Computed values

The (110) face of Ti10O19 [C2/m, #12] was studied in PBEsol, where its work function φ equals 4.42 eV. Within PBEsol, the (10-10) face of BeCu3Mg2 [P63/mmc, #194] is found to have a work function φ of 3.96 eV. The (111) face of W2NbB [Cmcm, #63] was studied in r2SCAN, where its work function φ equals 4.66 eV. The (211) face of Cd4Ir [Im-3m, #229] was studied in r2SCAN, where its work function φ equals 3.96 eV. Within r2SCAN, the (001) face of Zr3As2 [Pnma, #62] is found to have a work function φ of 3.68 eV. The (11-28) face of AgK2 [P63/mmc, #194] was studied in r2SCAN+rVV10, where its work function φ equals 2.31 eV. Within PBEsol, the (001) face of GaNiLa [P4/nmm, #129] (spin polarization neglected) is found to have a work function φ of 2.27 eV. Within r2SCAN, the (001) surface of Ir2Si [Pnma] is found to have a work function φ of 5.05 eV.